Calculations on gaseous CH2FCN (name: fluoroacetonitrile) with B2GP-PLYP-D3(BJ)//ωB97X-D3(BJ) yield a vertical ionization energy of 13.03 eV and an adiabatic ionization energy of 12.60 eV.
With hybrid DFT (HSE06), we obtain for O-site F in amorphous In-Zn mixed oxide ([In]:[Zn] = 5:1) (Fermi level at the CB minimum, reservoirs ½F2 and ½O2) (remark: a learned potential made the glass; not checked against measurements; some sites trap no further electrons) a standard deviation over sites of the formation energy (charge +1) of 0.24 eV.
Calculations on gaseous Hf(SH)3 (name: tris(sulfanyl)hafnium) with ωB97X-D3(BJ) yield a Hirshfeld charge on the Hf atom of 0.47 e, a Hirshfeld charge on each sulfanyl ligand of -0.16 e, a Hirshfeld spin population on the Hf atom of 0.92, a lowest Hirshfeld spin population on one sulfanyl ligand of 0.02 and a highest Hirshfeld spin population on one sulfanyl ligand of 0.05.
Calculations on a Si atom (in CH3Cl2Si; bonded to C and 2 Cl, and to O of the surface) of reacted SiMeCl3 (split into CH3Cl2Si (on Al and O) and Cl (on Al)) on bare α-Al2O3(0001) (coverage 0.73 per nm²) with PBEsol ΔSCF on r2SCAN+rVV10 geometries (remark: its lab check passed, but had no case like this; other products may be lower) yield a core-level Si 2p3/2 binding energy (from the vacuum level of the adsorbate-free surface, calibrated to one measured line) of 107.90 eV.
Calculations on CH3CH(CH2)CH3 transfer from adsorbed Al(CH3CH(CH2)CH3)2F to the Al-terminated Al3Ti(110) surface to leave adsorbed Al(CH3CH(CH2)CH3)F with r2SCAN+rVV10//rev-vdW-DF2 (remark: this method puts whole depositions too far uphill) yield a reaction energy (each species adsorbed separately) of -0.01 eV.
With r2SCAN+rVV10, we obtain for a Zn atom (in C2H5Zn; bonded to C, and to 3 Si and 2 Co of the surface) of reacted ZnEt2 (split into C2H5Zn (on Co and Si) and C2H5 (on Si)) on Si-terminated bare CoSi2(111) surface (outermost trilayer Si-Co-Si) (areal coverage of 0.91 per square nanometer) (remark: other products may be lower) a bond length Zn-C of 1.98 Å, a shortest bond length Zn-Si (to the surface) of 2.53 Å, a longest bond length Zn-Si (to the surface) of 2.60 Å, a shortest bond length Zn-Co (to the surface) of 2.78 Å, a longest bond length Zn-Co (to the surface) of 2.87 Å and a height above the adsorbate-free surface's top heavy atom of 1.3 Å.
With r2SCAN ΔSCF, we obtain for an O atom (neighbours Ga at 1.86 Å (which has 5 O), Zn at 1.96 Å (4 O), In at 2.08 Å (6 O); 2.16 Å from the defect) at an O vacancy (charge +2; the missing O was bonded to 2 In and 1 Ga; nearest metals In at 2.2 Å, In at 2.5 Å, Ga at 3.0 Å, Ga at 3.1 Å and In at 3.3 Å) in amorphous oxide with a metal composition of In:Ga:Zn = 3:1:2 (remark: not checked against measurements; a learned potential made the glass; includes a lasting rearrangement of the glass; without the cell's charged background, about 0.2 eV higher per unit of positive charge) a core-level O 1s binding-energy shift (relative to its element's mean in the defect-free film) of 0.01 eV.
Calculations on SiPh(OMe)3 adsorbed on β-Si3N4(0001) with 6.0 NH2 and 6.0 NH per nm² (molecular adsorbate, areal density 0.67 nm⁻²) with r2SCAN+rVV10 (remark: not checked against measurements) yield an adsorption energy (negative if bound) of -0.79 eV.
With DFT (r2SCAN), we obtain for an In atom (bonded to 5 O; 3.28 Å from the defect) at interstitial H (charge -1; as a hydroxyl; nearest metals In at 2.6 Å, Ga at 2.6 Å, Ga at 3.1 Å, In at 3.3 Å and Ga at 3.4 Å) in reduced-density amorphous InGaZnO4 (ρ = 5.53 g cm⁻³) (remark: not checked against measurements; a learned potential made the glass; metals trap two of the electrons, and in HSE06 such forms are almost never as stable as charge +1; without the cell's charged background, about 0.2 eV higher per unit of positive charge; with the core hole its sign may differ) an initial-state In 1s binding-energy shift (relative to its element's mean in the defect-free film) of -0.03 eV and an initial-state In 1s binding-energy shift (relative to the same atom without the defect) of 0.41 eV.
Calculations on HfO2 in the polar orthorhombic Pca2_1 phase ((101) film, in-plane biaxial strain -1%, best (lowest) unconstrained path found for reversing P in 32 f.u.) with HSE06 on r2SCAN+rVV10 geometries yield a theoretical band gap (at the transition state) of 6.15 eV.
Calculations on the gas-phase dissociation PbCl3⁻ → PbCl2⁻ + Cl with ωB97M-V//ωB97X-D3(BJ) (remark: not checked against measurements) yield a dissociation energy at 0 K of 4.09 eV.
With RPBE, we obtain for cubic Laves phase Al2Lu (remark: not checked against measurements) a squared Drude plasma energy of 18.0 eV².